## orthorhombic Be4SiN4 (space group Pmma)
derived from r²SCAN and from diffusion Monte Carlo on cohesion (with LDA's fixed nodes) results
E_coh/V (DMC): 0.737 eV/Å³